First-principles data

antipolar orthorhombic (Pbca) Hf0.5Zr0.5O2 with Tm on 12.5% of the cation sites and compensating vacancies on 3.12% of the O sites, stress-free, one quasi-random Hf14Zr14Tm4O62 cell; PBEsol (remark: not checked against measurements); energy relative to the polar Pca21 phase -0.9 meV per formula unit
amorphous In-Zn-O with In:Zn = 1:5, O atom (bonded to 2 In and 2 Zn; 3.07 Å from the defect) at an O vacancy (charge 0; the missing O was bonded to 4 Zn; nearest metals Zn at 1.7 Å, Zn at 1.7 Å, Zn at 1.8 Å, Zn at 2.4 Å and Zn at 3.2 Å); r2SCAN (remark: not checked against measurements; a learned potential made the glass; with the core hole its sign may differ); initial-state O 1s binding-energy shift (relative to its element's mean in the defect-free film) 0.23 eV; initial-state O 1s binding-energy shift (relative to the same atom without the defect) 0.05 eV
bromellite (beryllium oxide), fluorine–fluorine complex (FO–FO), charge 0, atom: Be with 1 F at 1.53 Å, 2 O at 1.63 to 1.68 Å and 1 Be at 2.16 Å, 1.4 Å from the defect; HSE06 ΔSCF on r2SCAN geometries (remark: such values missed their lab check, which had only other elements); core-level Be 1s binding-energy shift (relative to the perfect crystal) -0.88 eV
amorphous oxide with a metal composition of In:Ga:Zn = 2:3:1, In atom (neighbours O at 2.06, 2.19, 2.21 and 2.39 Å; H at 1.77 Å; nearest metal Zn at 3.18 Å; 1.72 Å from the defect) at an O vacancy holding one H (charge +1; as H on metal; the missing O was bonded to 1 In, 1 Ga and 1 Zn; nearest metals In at 1.7 Å, Zn at 2.1 Å, Ga at 2.4 Å, In at 3.2 Å and In at 3.4 Å); LAK ΔSCF on r2SCAN geometries (remark: not checked against measurements; a learned potential made the glass; includes a lasting rearrangement of the glass; without the cell's charged background, about 0.2 eV higher per unit of positive charge); core-level In 3d binding-energy shift (relative to its element's mean in the defect-free film) 0.38 eV
amorphous In-Zn-O with In:Zn = 5:1, O atom (neighbours Zn at 2.00 Å (which has 4 O), In at 2.06 Å (4 O), In at 2.18 Å (6 O), In at 2.33 Å (6 O); 3.22 Å from the defect) at an O vacancy (charge 0; the missing O was bonded to 3 In and 1 Zn; nearest metals In at 1.8 Å, Zn at 2.4 Å, In at 2.6 Å, In at 2.7 Å and In at 3.0 Å), 1 eV broadening, energy scale calibrated to ZnO's measured peak; LAK with a full core hole on r2SCAN geometries (remark: such values missed their lab check; a learned potential made the glass; it may ionize in a larger cell); onset of the O K-edge absorption (where the cross-section reaches 0.25 Mb) 531.28 eV; centroid of the O K-edge absorption (over 528 to 548 eV) 538.49 eV; peak energy of the O K-edge absorption (1st of 3 peaks) 533.2 eV; peak energy of the O K-edge absorption (2nd of 3 peaks) 539.1 eV; peak energy of the O K-edge absorption (3rd of 3 peaks) 542.8 eV
low quartz (silica), phosphorus–sulfur complex (PSi–SO), charge 0, spin 1/2, about C1 symmetry, nucleus: P with 3 O at 1.59 to 1.63 Å and 1 S at 2.23 Å, part of the defect and with the most spin; r2SCAN on HSE06 geometries (remark: this charge is never the stable one); net spin on the atom (in its Voronoi cell) 0.407 electrons
gallium nitride, scandium–fluorine complex (Sc$_{\mathrm{Ga}}$–F$_{\mathrm{i}}$), charge 0, spin 1/2, about Cs symmetry, nucleus: F with 1 Sc at 1.94 Å and 1 N at 2.17 Å, part of the defect, 2.17 Å from the atom with the most spin; HSE06 (remark: this charge is never the stable one); net spin on the atom (in its Voronoi cell) 0.074 electrons; net s spin on the atom (in its PAW sphere) 0.003 electrons; net p spin on the atom (in its PAW sphere) 0.066 electrons
niobium (Im$\bar{3}$m), unsupported (110) film with a thickness of 3.99 nm, made, 17 atomic layers, 300 K, current along [001]; r2SCAN (remark: not checked against measurements; a lower magnetic state may have been missed); ballistic conductance per width 88.7 G₀/nm; ballistic conductance per cross-sectional area 1.72 ×10¹⁵ S/m²; ratio to the bulk's ballistic conductance per area 0.902; ratio to the bulk's conductivity (at the same constant relaxation time) 0.838
zirconium disilicide (Cmcm), one O atom captured by the Zr monovacancy; PBEsol on rescaled r2SCAN geometries (remark: not checked against measurements); log10 of the vacancies per host atom needed to trap half of the O (100 °C) -12.2; log10 of the vacancies per host atom needed to trap half of the O (400 °C) -7.1; log10 of the vacancies per host atom needed to trap half of the O (800 °C) -4.8
silicon, sulfur–hydrogen complex (S$_{\mathrm{Si}}$–H$_{\mathrm{i}}$), in its lowest form at each charge; HSE06; lowest principal value of the elastic dipole (positive if it expands the crystal) (charge +1, Fermi level at the valence band top) 0.8 eV; middle principal value of the elastic dipole (positive if it expands the crystal) (charge +1, Fermi level at the valence band top) 0.8 eV; highest principal value of the elastic dipole (positive if it expands the crystal) (charge +1, Fermi level at the valence band top) 7.7 eV
H$_{3}$O⁺-assisted hydrolysis of SiF$_{3}$–N(CH$_{3}$)$_{2}$ (a cluster mimicking SiCN) at the Si–N bond in water, 3 further explicit waters, etchant at 1 mol/L, associative path; DLPNO-CCSD(T)/CBS//B3LYP-D4 plus ωB97M-V/SMD solvation (remark: this method missed its lab check; ωB97M-V's Si-N barriers are far below those from measured etch rates); Gibbs energy barrier at 25 °C (largest rise from the reactants or any minimum reached first, even off the path) 58.8 kJ/mol; log10 of the Eyring rate per bond in s⁻¹ (25 °C, 1 mol/L of etchant) 2.5
the reaction CCHCHCHC* → CCHCHCC* + H* on Al-terminated D023-ZrAl3(110); RPBE//rev-vdW-DF2 (remark: not checked against measurements); reaction energy (each species adsorbed separately) 0.32 eV